Calculated properties

Task: estimate the ωB97X-D3(BJ) result for gaseous GaCl2(iPr-amd) (name: dichloro(N,N'-diisopropylacetamidinato)gallium).
Answer: zero point energy (ZPE) 6.783 eV

Q: What does ωB97X-D3(BJ) give for gaseous La(NCO)3 (name: tris(isocyanato)lanthanum)?
A: The zero point energy (ZPE) is 1.043 eV.

Q: What does ωB97X-D3(BJ) give for gaseous Fe(OAc)3⁺ (triplet, cation of: tris(acetato)iron)?
A: The zero point energy (ZPE) is 4.274 eV.

Task: estimate the ωB97X-D3(BJ) result for gaseous YCl2(OtBu)⁺ (doublet, cation of: (tert-butoxo)dichloroyttrium).
Answer: zero point energy (ZPE) 3.429 eV